At the PBEsol+DMFT level, Ni3N2 (R-3c) shows a computed bandgap energy of 0.00 eV.
According to HSE06, rhombohedral AgF2H (#166) (at 8 GPa) has a computed bandgap energy of 3.40 eV.
At the PBEsol+DMFT level, Co2Ti3Ge4 (C2/m) shows a computed bandgap energy of 0.00 eV.
According to r2SCAN, orthorhombic SSc2Zn (#63) has a computed bandgap energy of 0.00 eV.